Simulation summary

Formula  System  Method  Remark  Result
thermal ALD of CoSi2 on Si-terminated CoSi2(111) from Co(CO)3(NO), then SiH2Cl2  doses: 10 Pa for 2 s then 100 Pa for 10 s, with 5 s purges  a mean-field microkinetic model on r2SCAN+rVV10//rev-vdW-DF2 (worse than guessing on published processes)  this model missed its lab check; the model has no sink for the precursor's carbon, so any that stays limits growth; saturation is unsure, as dense layers rebuild the surface; no growth of CoSi2, with solid Si3N4 favoured; that may be false, as this functional puts deposition too far uphill  net Co growth per cycle at 100 °C 0.00 atoms/nm²; net Si growth per cycle at 100 °C 0.00 atoms/nm²; net Co growth per cycle at 200 °C 0.00 atoms/nm²; net Si growth per cycle at 200 °C 0.00 atoms/nm²
thermal atomic layer deposition of Co on Co(0001) from Co(CO)3(NO) and HCHO, with Co(CO)3(NO) dosed first  doses: 10 Pa for 2 s then 100 Pa for 10 s, with 5 s purges  a mean-field microkinetic model on RPBE//rev-vdW-DF2 (worse than guessing on published processes)  this model missed its lab check; the model has no sink for the precursor's carbon, so any that stays limits growth; saturation is unsure, as dense layers rebuild the surface; self-limited growth  net Co growth per cycle at 300 °C 0.97 atoms/nm²
thermal ALD cycle Co2(CO)8 → purge → SiH2Cl2 → purge for CoSi on the Co/Si-terminated (100) surface of CoSi  doses: 10 Pa for 2 s then 100 Pa for 10 s, with 5 s purges  a mean-field microkinetic model on optB88-vdW//rev-vdW-DF2 (worse than guessing on published processes)  this model missed its lab check; growth from the precursor alone may be false; the model has no sink for the precursor's carbon, so any that stays limits growth; some by-products' volatility is assumed; unlimited, CVD-like growth from an endless supply of gas, off the film's composition, with solid C favoured  net Co growth per cycle at 200 °C 7.1 atoms/nm²; net Si growth per cycle at 200 °C 14 atoms/nm²; net Co growth per cycle at 300 °C 4800 atoms/nm²; net Si growth per cycle at 300 °C 9600 atoms/nm²; net Co growth per cycle at 400 °C 160000 atoms/nm²; net Si growth per cycle at 400 °C 420 atoms/nm²